DFT results

Cr2MoAu12 (space group I4/m) / r2SCAN (remark: doubtful) / enthalpy of formation 0.0 eV/atom
Ti3Ni4Ge2Si2 (space group Immm) / PBEsol / volume per atom 13 Å³/atom
V3Se4Te2 (space group P3m1), without spin polarization / GAM (remark: doubtful: it includes the strain energy of another functional's geometry) / relative energy vs. FM start 126.0 meV per V atom
TaCo8 (space group I4/mmm), FM ordering / optPBE-vdW / density of states within about 0.4 eV of the Fermi energy 1.229 states/eV per atom / spin polarization near E_F -50.20 % / highest spin moment of any atom 1.299 μB
Pd3Ir (space group P6_3/mmc), keeping the Pd3Co lattice / r2SCAN / mean nearest-neighbor separation 2.695 angstrom / average Ir-site bond length (12 nearest neighbors) 2.715 angstrom
BaNa6As (space group R-3m) / LAK / density of states within about 0.2 eV of the Fermi energy 0.430 states/eV per atom
Mg2Cu4SiGeS6Se2 (space group Cm), at 15 GPa / WC / conduction-band effective mass 0.34 m_e
In2Al4P3Sb3 (space group P3m1) / HSE06 (remark: doubtful: it includes the strain energy of another functional's geometry) / enthalpy of formation -0.3 eV/atom
Cu4ZrSnSe6 (space group Cm) / PBEsol / enthalpy of formation -0.4 eV/atom
GaAlBi2 (space group Pmm2), keeping the GaAlSb2 lattice / r2SCAN / mean nearest-neighbor separation 2.667 angstrom / average Bi-site bond length (4 nearest neighbors) 2.668 angstrom
CuNiSnSe4 (space group Imma) / PBEsol+DMFT / maximum long-time d-shell magnetic moment in the paramagnetic phase 0.303 μB / maximum short-time (τ = 0) d-shell moment 1.121 μB / mass enhancement m*/m 1.383
MgInB4 (space group P6/mmm) / PBEsol / volume per atom 10 Å³/atom
NiAg2Mn2O6 (space group R3), at 4 GPa / PBEsol (remark: doubtful) / harmonic mean of the directional hole effective masses 3.466 m_e
MgNiAgIn (space group P-42m) / MACE-MPA-0 (machine-learned potential) (remark: without LO-TO splitting) / top zone-centre optical mode 253 1/cm
Au4S3 (space group I4_1/amd), keeping the Cu4S3 lattice / PBEsol / density of states within about 0.4 eV of the Fermi energy 0.407 states/eV per atom
Cr2OSBr2 (space group Pmmn) / r2SCAN+rVV10 / longest Cr–neighbour distance in the first coordination sphere 2.499 angstrom
Pt7Cu (space group Fm-3m), at 10 gigapascals / r2SCAN / lattice parameter a 7.722 angstrom / D_calc 20.61 g/cm3 / mean nearest-neighbor separation 2.730 angstrom / shortest bond length from Cu to its first coordination sphere 2.730 angstrom / longest Cu–neighbour distance in the first coordination sphere 2.730 angstrom / ΔV/V -3.417 % [expt.: Pt7Cu (kitagohaite, Ca7Ge type, Fm-3m) at ambient pressure: a = 7.789 Å (powder XRD), density 19.958 g/cm³ (calculated from X-ray cell)]
Mg6CuGa (space group Amm2) / PBEsol / volume per atom 19 Å³/atom
Ba3SrMg4 (space group P4/mmm), +3% uniaxial strain along [001] / LDA (remark: doubtful) / E_strained − E_unstrained 1.310 meV/atom
B4NP2As (space group P3m1), at 7.5 gigapascals / MS1 / volume per atom 10 Å³/atom
Cu4In4Se7S (space group Imm2), uniaxial [010] strain of -3.6%, laterally clamped / PBEsol / E_strained − E_unstrained 11.03 meV/atom / uniaxial stress σ (positive in tension) -3.990 GPa
Ca2CdPBi (space group Cmc2_1) / HSE06 / computed energy gap 0.6 eV
Ru3Ni2Cu (space group P3m1) / r2SCAN / volume per atom 12 Å³/atom
Mo3InO9 (space group P6mm) / PET-OMat-S (machine-learned potential) / softest optical mode frequency at q = 0 (negative if unstable) -902.6 1/cm
Ba2CoKN (space group P4/mmm) / LDA / volume per atom 24 Å³/atom
MgLaPt2Al2 (space group P-3m1) / SCAN+rVV10 / computed energy gap 0.0 eV
LiHg2AlSe4 (space group I-4) / SevenNet-l3i5 (machine-learned potential) / modulus of rigidity (Hill average) 13.61 GPa / E_VRH 36.24 GPa / C11 47.09 GPa / C12 30.51 GPa / C13 29.55 GPa / C33 48.93 GPa
V4C2GaSn (space group P-6m2) / MACE-MPA-0 (machine-learned potential) / compression modulus 164 GPa
Ta3Rh (space group Cmcm) / r2SCAN / elastic-constant Debye temperature T_D 298.4 K
MoCo7 (space group P-6m2) / EAM (force field) (remark: without LO-TO splitting) / top zone-centre optical mode 306 1/cm
Ti2GeSiO8 (space group I-4) / r2SCAN / computed energy gap 3.0 eV
Ga2AsBi (space group I-42d) / MACE-MPA-0 (machine-learned potential) / C44 30.14 GPa / Poisson's ratio ν_H in the Hill approximation 0.293 / isotropic aggregate V_P 3.511 km s⁻¹ / transverse sound velocity v_t of the polycrystalline aggregate 1.900 km s⁻¹ / elastic-constant Debye temperature T_D 207.7 K